Computed values

compound, space group, method, remark, formation energy [eV/atom]
hexagonal PdAgO₂, #194, r²SCAN, doubtful, -0.34
Hf2FeCu, Fm-3m, RPA@PBEsol, doubtful: it includes the strain energy of another functional's geometry, -0.18
LiAgZnSiSe4, I-4, PET-MAD-S 1.6+D3(BJ) (machine-learned potential), -, -0.71
monoclinic SnGe₂Si₂, #8, HSE06, -, 0.07